First-principles data

α-cristobalite SiO$_{2}$(101) surface with 4.9 single silanol groups per nm², band of the N-C stretch of CH2 bonded to C and N (mixed with the N-C stretch of CH3 bonded to N; one mode per cell) at the reacting site before the step O-Hf(NEtMe)(OH)2* + H2O → O-Hf(OH)3* + HNEtMe (earlier: Hf(NEtMe)4 binds at O-H and loses NEtMe as HNEtMe, then H2O replaces the grafted group's NEtMe with OH, releasing HNEtMe (twice)), 1.6 nm² cell by rev-vdW-DF2 (remark: not checked against measurements) => infrared band strength per cell for out-of-plane polarisation 12 km/mol